Crystal & Space group & Functional & Remark & Result \\
\hline
Mg$_{3}$Hf$_{5}$ZrN$_{3}$ & Cm & PET-OMAD-S (machine-learned potential) & - & modulus of rigidity (Hill average) 61.79 GPa; Hill-averaged Young's modulus 154.8 GPa; highest Γ-point phonon frequency of the simulation cell 525.2 cm⁻¹; VRH Poisson's ratio 0.253; speed of sound (longitudinal, polycrystalline) 4.551 km/s; transverse acoustic velocity v$_{T}$ in polycrystalline form 2.617 km/s \\
AgMn$_{2}$GaSe$_{4}$ & I$\bar{4}$2m & PET-OMat-S+D3(BJ) (machine-learned potential) & not the ground state & modulus of rigidity (Hill average) 13.90 GPa; Hill-averaged Young's modulus 38.53 GPa; elastic stiffness constant C$_{11}$ 70.13 GPa; elastic stiffness constant C$_{12}$ 53.16 GPa; elastic stiffness constant C$_{13}$ 50.65 GPa; elastic stiffness constant C$_{33}$ 60.61 GPa \\
In2ZrF6 & C2/m & PET-MAD-S 1.6 (machine-learned potential) & - & modulus of rigidity (Hill average) 6.88 GPa; Hill-averaged Young's modulus 17.58 GPa; VRH Poisson's ratio 0.278; speed of sound (longitudinal, polycrystalline) 2.327 km/s; transverse acoustic velocity v$_{T}$ in polycrystalline form 1.290 km/s; Debye temperature (elastic) 159.2 K \\
Lu$_{2}$AsO$_{2}$ & I4/mmm & SevenNet-l3i5 (machine-learned potential) & - & modulus of rigidity (Hill average) 25.32 GPa; Hill-averaged Young's modulus 67.97 GPa; elastic stiffness constant C$_{11}$ 149.7 GPa; elastic stiffness constant C$_{12}$ 80.57 GPa; elastic stiffness constant C$_{13}$ 20.50 GPa; elastic stiffness constant C$_{33}$ 123.1 GPa \\
Ti$_{2}$TaVC$_{4}$ & P2/m & PET-OMat-S (machine-learned potential) & - & modulus of rigidity (Hill average) 178.1 GPa; Hill-averaged Young's modulus 438.1 GPa; VRH Poisson's ratio 0.230; speed of sound (longitudinal, polycrystalline) 8.144 km/s; transverse acoustic velocity v$_{T}$ in polycrystalline form 4.823 km/s; Debye temperature (elastic) 733.8 K \\
Li$_{2}$Be$_{2}$PBi & P4mm & PBEsol & - & modulus of rigidity (Hill average) 17.33 GPa; Hill-averaged Young's modulus 46.63 GPa; elastic stiffness constant C$_{11}$ 139.2 GPa; elastic stiffness constant C$_{12}$ 4.66 GPa; elastic stiffness constant C$_{13}$ 22.10 GPa \\
K2YO6I & Fm-3m & LDA & - & modulus of rigidity (Hill average) 80.23 GPa; Hill-averaged Young's modulus 199.8 GPa; elastic stiffness constant C$_{11}$ 294.9 GPa; elastic stiffness constant C$_{12}$ 48.45 GPa; elastic stiffness constant C$_{44}$ 59.80 GPa \\
SnGeSi$_{4}$ & P3m1 & PBEsol & - & modulus of rigidity (Hill average) 46.65 GPa; Hill-averaged Young's modulus 116.0 GPa; elastic stiffness constant C$_{11}$ 139.2 GPa; elastic stiffness constant C$_{12}$ 45.31 GPa; elastic stiffness constant C$_{13}$ 36.76 GPa; elastic stiffness constant C$_{33}$ 161.8 GPa \\